Computed values

| Formula | Functional | Remark | Mass density ρm [g/cm3] | Young's modulus [GPa] | Mean coordination of the cations | avg. bond length [Å] | E_form [eV per atom] |
|---|---|---|---|---|---|---|---|
| a-HfO2–Al2O3 (78 mol% HfO2, 22 mol% Al2O3) | r2SCAN+rVV10 | a learned potential made the glass | 7.642 | 147.566 | 5.689 | 2.023 | -3.551 |
| a-Ta2O5–Nb2O5–TeO2 (61.7 mol% Ta2O5, 5 mol% Nb2O5, 33.3 mol% TeO2) | r2SCAN+rVV10 | a learned potential made the glass | 6.990 | 83.685 | 5.344 | 1.956 | -2.673 |